According to HSE06, Sc2Ru3Co [R-3m] (+2% uniaxial strain along [0001], other dimensions held) has a net magnetization of 0.1 μB/atom.

According to vdW-DF-cx, C16H28CuN2O2 [C2/c] (-0.75% biaxial strain in the (100) plane) has a net magnetization of 0.0 μB/atom.